[DFT (r2SCAN)] KBa2SiO4F (I4/mcm), (101) surface: surface energy = 0.68 J/m^2
[DFT (r2SCAN)] Cu7S3Cl4 (Cm): volumetric mass density = 4.33 g cm⁻³, decomposition energy ΔEd (compound minus competing phases) = 5 meV atom⁻¹, cohesion energy = 3.43 eV atom⁻¹, DOS at the Fermi level = 0.48 per eV per atom
[r2SCAN+rVV10] In5Te6 (C2/m): incompressibility = 44 GPa
[r2SCAN+U] Na2NiO4Sn (C2/m): enthalpy of formation = -1.80 eV atom⁻¹
[DFT (r2SCAN)] AuBa2O4 (I4/mmm), (001)-oriented surface: vacuum work function = 2.95 eV
[DFT (r2SCAN)] As3Cs2NaO9 (P63/m): calculated Eg (direct) = 4.10 eV
[Boltzmann equation in PET-MAD, on a structure that the potential relaxed and DFT didn't] AsO6SiY (P312), temperature: 300: orientationally averaged κph at T = 300 K from the BTE with MLIP force constants = 16.05 W/m-K, MLIP-BTE lattice thermal conductivity κL in the best-conducting direction at 300 K = 17.05 W/m-K, Boltzmann-transport lattice thermal conductivity κl along the poorest-conducting direction at 300 K from a machine-learned force field = 14.05 W/m-K, κph anisotropy ratio (max/min, 300 K, MLFF + BTE) = 1.21, mean phonon thermal conductivity κph at 300 K for isotopically pure material (Boltzmann transport, machine-learned force field) = 16.08 W/m-K, average phonon broadening relative to mode frequency at 300 K from the BTE with a machine-learning force field = 0.91 %
[DFT (r2SCAN)] Ag3Ge5P6 (I-43m): enthalpy of formation = -0.05 eV atom⁻¹